amorphous In-Ga-Zn oxide (In:Ga:Zn = 1:3:6), O atom (bonded to 1 In and 2 Zn at 1.89 to 2.02 Å), defect-free, quenched sample 7; HSE06 on r²SCAN geometries (remark: such values missed their lab check; a learned potential made the glass); C_Q (e²qQ/h) of ¹⁷O: 4.75 MHz
Y2O3(111) (bixbyite phase, hydroxylated, 3.1 μ-OH/nm²) + 3.1 adsorbed HCl/nm², removal of one surface atom as H2O(g), 1.94 nm² cell; rev-vdW-DF2//r²SCAN+rVV10 (remark: not checked against measurements; a rebuilt layer, which a real surface needn't reach; an upper bound); ΔE_rem (minimum over sites found, any ligands supplied by the surface): 0.81 eV
reaction CN* → C* + N* on Ir(211) precovered with 3.7 CHC per nm², 1.09 nm² cell; RPBE//rev-vdW-DF2 (remark: the barrier may be far too high, as the path may not begin at the reactant's lowest pose; the layer rearranges into a higher form than its reference, and a lower one may exist; the search may have missed a lower arrangement of the layer); activation energy from the adsorbed reactant: 2.17 eV; E_a,rev (from separately adsorbed products): 1.37 eV; ΔE_TS relative to the clean surface (gas-phase reference for both): 1.25 eV
gas-phase addition of CH3OH to OsO4 to form OsO3(CH3O)(OH); ωB97X-D3(BJ); Hirshfeld charge on Os in the product: 0.93 e
zinc-blende gallium(III) phosphide, Si(Ga)-Si(Ga) complex, charge +1, C2v symmetry; RPBE at r²SCAN's lattice; ⟨d(Si–P)⟩ (other Si of the defect pair, 4 neighbors, 64-site cell, 1 k-point): 2.284 Å; average distance between one of the two defect Si atoms and 4 neighboring P atoms (64-site supercell, single k-point): 2.284 Å
HfO2 in Pca21, Zr on Hf's site next to a vacancy of O, charge +1, spin 1/2, on the O site with 3 Hf at a mean 2.10 Å, about C1 symmetry, nucleus: Hf with 7 O at 2.04 to 2.26 Å, 6.43 Å from the atom with the most spin; PBEsol on HSE06 geometries (remark: the electron may be partly the host's own; the isotropic part lacks core polarization); A_iso(¹⁷⁷Hf): 18.5 MHz; dipolar ¹⁷⁷Hf hyperfine coupling constant T (A∥ = a_iso + 2T): 0.60 MHz
initially bare monoclinic WO3(001), after adsorbing 0.9 HCl per nm², reaction HCl(g) → HCl(surface, split or whole), 1.08 nm² cell; HSE06//r²SCAN+rVV10 (remark: not checked against measurements); ΔE_r averaged over coverage from 0 to this value: -0.22 eV
one Cl atom on free-standing monolayer h-BN with a six-atom pore (one ring) whose 6 edge atoms are each terminated by one H, where it lands; rev-vdW-DF2 on r²SCAN+rVV10 geometries; net spin magnetisation: 1 μ_B
surface-hydroxylated anatase TiO2(001) (4.7 OH_t/nm²), C atom (in C4H11O3Ti; bonded to 3 H and C; one of 2 alike) of the adsorbed product of the step O-Ti(OEt)3* + H2O → O-Ti(OH)(OEt)2* + EtOH (earlier: Ti(OEt)4 monomer binds at O-H and loses OEt as EtOH), coverage 0.78 per nm²; HSE06 ΔSCF on r²SCAN+rVV10 geometries (remark: its lab check passed, but had no case like this; the real surface's full reconstruction is left out; the product may have lower forms); C 1s BE (vs. E_vac of the adsorbate-free surface, one-point calibration to experiment): 289.95 eV
gaseous SF3Br, name: bromotrifluorosulfur; ωB97M-V//ωB97X-D3(BJ); weight of Br-centered 4p orbitals in the relaxed anion's excess-electron orbital: 66 %; weight of S-centered 3p orbitals in the relaxed anion's excess-electron orbital: 25 %; weight of F-centered 2p orbitals in the relaxed anion's excess-electron orbital: 5 %
Mo(110), with half a layer of O in threefold hollows (2×1), surface Mo atom (bonded to O and 10 Mo, and to 2 O of the adsorbate; 1.0 Å below the adsorbate-free surface's top heavy atom) beside reacted 2,2,6,6-tetramethyl-3,5-heptanedione (enol) (split into C11H19O2 (on Mo) and H (on O)), coverage 0.55 per nm²; RPBE ΔSCF on r²SCAN+rVV10 geometries (remark: its lab check passed, but had no case like this; other products may be lower); Mo 3d5/2 binding energy (referenced to the Fermi level, calibrated to one measured line): 228.37 eV; Mo 3d5/2 CLS relative to the substrate component: 0.47 eV
amorphous In-Ga-Zn oxide (In:Ga:Zn = 2:3:1), O atom (bonded to 1 In and 2 Ga; 3.55 Å from the defect) at interstitial H (charge +1; as a hydroxyl; nearest metals Ga at 2.4 Å, Ga at 2.5 Å, Ga at 2.9 Å, Ga at 2.9 Å and In at 3.4 Å); LAK on r²SCAN geometries (remark: such values missed their lab check; a learned potential made the glass); C_Q (e²qQ/h) of ¹⁷O: 4.05 MHz
wurtzite Zn0.67Mg0.33O doped with Si (2.08% of cation sites), charge-compensated by cation vacancies (2.08% of cation sites), stress-free, one quasi-random Zn30Mg16SiO48 cell, uniform polarization reversal through the layered hexagonal structure; DFT-LDA (remark: not checked against measurements); polarisation switching barrier: 46.1 meV per formula unit; E_reversed − E_initial (dopants fixed in place): 1.1 meV per formula unit; ½ΔP on switching, c-axis component: 84.3 μC/cm²
the reaction SiH4* + F* → SiH3* + HF* on Rh(111) precovered with 11.9 F per nm², 1.01 nm² cell; optB88-vdW//rev-vdW-DF2 (remark: not checked against measurements; it may split as it lands; an adsorbed state may be short-lived); energy change of the surface reaction, each species adsorbed on its own: -1.67 eV
uncovered Ni(100) surface, etch step CH3Cl(g) → CH3 (on 2 Ni) + Cl (on 4 Ni) (CH3Cl breaking its C-Cl bond), 0.96 nm² cell; transition-state theory on r²SCAN+rVV10 (remark: not checked against measurements); log10 k_ads→TS (s⁻¹) at 25 °C, adsorbed state as reactant: 7.4; log10 k_ads→TS (s⁻¹) at 250 °C, adsorbed state as reactant: 10.1; log10 k_ads→TS (s⁻¹) at 600 °C, adsorbed state as reactant: 11.6
β-Si3N4(0001) with 6.0 NH2/nm² and 6.0 NH/nm², band of the bend of NH bonded to Mo and N (mixed with the motion of the slab's own bonds; the lower in wavenumber of 2 such; 2 modes per cell) at the reacting site after the step N-MoF5* + N2H4 → N-MoF4(NHNH2)* + HF (earlier: MoF6 binds at N-H and loses F as HF; one surface proton had also moved), 1.5 nm² cell; DFT (PBEsol) (remark: not checked against measurements; the product may have lower forms; less sure, as it couples to atoms that were held); IR intensity per cell with the field normal to the surface: 4.7 km/mol
metal-insulator-metal stack (monoclinic HfO2(001), Ti3AlC(001) electrodes), Ti atom (bonded to 1 O at 2.03 Å, 1 H at 2.06 Å, 1 C at 2.13 Å and 3 Al at 2.71 to 3.05 Å; bonded to the added H; in the electrode's outer plane) at interstitial H (1.8 Å into the monoclinic HfO2(001) from the electrode's outer plane) in a stack; PBEsol ΔSCF on r²SCAN geometries (remark: atoms' shifts narrowly missed their lab check; one small model of the interface; the stack's own moments are left out); XPS binding-energy shift of Ti 2p from the same atom's defect-free value: 0.04 eV; initial-state term of ΔE_B(Ti 2p) relative to the same atom in the defect-free model: 0.11 eV; core-hole screening contribution to the Ti 2p shift with respect to the same atom in the absence of the defect: -0.07 eV
pristine α-Al2O3(0001), Cl atom (in Cl2OW; bonded to W) of reacted WOCl4 (split into Cl2OW (on Al and O) and 2 × Cl (on Al)), coverage 0.73 per nm²; r²SCAN on r²SCAN+rVV10 geometries (remark: other products may be lower; less sure, as electrons probably drifted into a level that the hole pulls down); q_Bader(Cl) with the core hole (hole charge included): 0.15 e; Bader electrons gained by the adsorbate upon core-hole creation (overestimates the charge transfer): 0.30
amorphous oxide of In and Zn in the atomic ratio 1:2, Zn atom (bonded to 4 O at 1.99 to 2.10 Å), defect-free, quenched sample 6; HSE06 on r²SCAN geometries (remark: such values missed their lab check; a learned potential made the glass); ⁶⁷Zn quadrupolar coupling constant C_Q: 15.7 MHz
2H-phase MoS2 (P63/mmc) with 2.08% Si-for-S substitution (dopant concentration 7.7×10²⁰ cm⁻³), bulk layered crystal, periodic array of neutral dopants, at the undoped r2SCAN+rVV10 lattice, no spin-orbit coupling; HSE06 on r²SCAN+rVV10 geometries (remark: not checked against measurements); CBM energy of the doped crystal relative to the pristine CBM, after alignment at the host cores: 0.013 eV; remaining spectral weight at the bottom of the conduction band: 96 %; atom-projected weight of Si at the conduction band edge E_C: 0.1 %
orthorhombic PZO, N(i); r²SCAN with HSE06 band edges (remark: a lower state may be missing); zero-phonon line for electron capture in charge state 0: 2.15 eV; Franck-Condon shift d_FC for capture of an electron by a center of charge 0: 1.17 eV; PL FWHM (300 K, electron capture, initial charge 0): 0.69 eV
wurtzite aluminum nitride, Y(Al)-Y(Al) complex, charge -1, spin 1/2, about Cs symmetry, nucleus: Al with 4 N at 1.79 to 1.92 Å, 3.28 Å from the atom with the most spin; DD-PBE0 on HSE06 geometries; site spin magnetisation (Voronoi-cell integration): 0.004 electrons
clean (110) face of InAs, reaction CBr4(g) → CBr3* + Br* (dissociative adsorption; CBr3 goes to the In atom and Br to the As atom) at two bonded surface atoms (bare In and bare As), 1.57 nm² cell; rev-vdW-DF2//r²SCAN+rVV10 (remark: r2SCAN+rVV10 missed its lab check on barriers; other bonds change too; the saddle may be that of another motion); activation barrier from an intermediate: 0.63 eV; transition state energy with respect to the isolated reactants: -0.22 eV; reverse activation energy from an intermediate: 0.85 eV
splitting of surface-bound HCN into surface-bound CN and H on the Al/Ir-terminated (110) face of IrAl already carrying 15.6 adsorbed aluminum atoms per square nanometer, 1.02 nm² cell; harmonic transition-state theory on r²SCAN+rVV10//rev-vdW-DF2 (remark: the same calculation in rev-vdW-DF2 missed its lab check on clean surfaces' barriers; the surface itself rearranges); log10 of the site-normalized backward rate constant in s⁻¹ at unit coverages, 300 °C: 5.7
layered hexagonal ZnO, held flat, with Sc substituted on 12.5% of cation sites and 6.25% of cation sites left vacant for charge compensation, stress-free, one quasi-random Zn39Sc6O48 cell; DFT (PBEsol); a: 3.425 Å; lattice parameter c: 4.513 Å
Pt2Si in I4/mmm, free-standing 0.41 nm thick (112) film, 2 atomic layers, 300 K, current along [1-10]; RPBE on rescaled r²SCAN geometries (remark: not checked against measurements); width-normalised ballistic conductance for a chemical potential shift of -0.2 eV: 3.47 G₀/nm; width-normalised ballistic conductance for a chemical potential shift of -0.1 eV: 3.38 G₀/nm; width-normalised ballistic conductance for a chemical potential shift of +0.1 eV: 3.43 G₀/nm; width-normalised ballistic conductance for a chemical potential shift of +0.2 eV: 3.33 G₀/nm
disilicon dinitride oxide in Cmc2_1, V(O)-C(N) complex, in its lowest form at each charge; HSE06 hybrid DFT (remark: the supercell may bias an open shell's anisotropy; not checked against measurements); lowest eigenvalue of the elastic dipole tensor in charge state 0 (positive for lattice expansion): -15.0 eV; intermediate principal elastic dipole component, charge 0 (sign convention: positive = expansive): -1.4 eV; maximum eigenvalue of the elastic dipole tensor P_ij for q = 0 (positive = expansive): 3.0 eV
SiC in P63mc, O on C's site at the double Shockley stacking fault (6,2) on (0001), 4H polytype, Zhdanov numbers counted towards the Si face, charge 0; PBEsol on r²SCAN geometries (remark: not checked against measurements; a lower structure may be missing); segregation energy at the site closest to the fault plane (negative = bound): -0.705 eV
a bilayer of ZrSSe (S-Zr-Se from the bottom) on PtSe2 in AbC BaC stacking, sites lettered from the bottom, anions in capitals, strained to a common lattice; r²SCAN+rVV10 (remark: not checked against measurements); VB maximum position w.r.t. the vacuum above the slab (at 0.21 of the Γ→K segment): -6.021 eV; projected weight of the highest-energy valence band state on layer 1 from the bottom: 87 %; projected weight of the highest-energy valence band state on layer 2 from the bottom: 13 %; E_CBM at M w.r.t. the vacuum above the top surface: -5.246 eV; CBM weight on layer 1 from the bottom: 1 %; CBM weight on layer 2 from the bottom: 99 %
2H-molybdenum diselenide, Sc(Mo); r²SCAN+rVV10 with HSE06 band edges (remark: this method missed its lab check on levels); zero-phonon line for electron capture in charge state 0: 1.05 eV; Franck-Condon shift d_FC for capture of an electron by a center of charge 0: 0.03 eV; PL FWHM (300 K, electron capture, initial charge 0): 0.09 eV
dried amorphous SiO2, with strained, exposed Si and 1.4 free OH per nm², Si atom (bonded to 3 O and C) of intact adsorbed (3-aminopropyl)triethoxysilane, coverage 0.69 per nm²; HSE06 ΔSCF on r²SCAN+rVV10 geometries (remark: its lab check passed, but had no case like this; one small patch, and a learned potential made the glass; the surface is metastable, as it has a lower form); Si 2p3/2 BE (vs. E_vac of the adsorbate-free surface, one-point calibration to experiment): 107.83 eV; Si 2p3/2 CLS relative to the substrate component: -1.02 eV
intermediate species in the vapor-phase ligand exchange of TaH2F3 with BH3 producing TaH3F2 and BH2F, singlet, with both the old and the new bonds; ωB97X-D3(BJ); B–F distance (bond formed in the reaction): 1.45 Å; B–F Mayer BO (bond made in the reaction): 0.80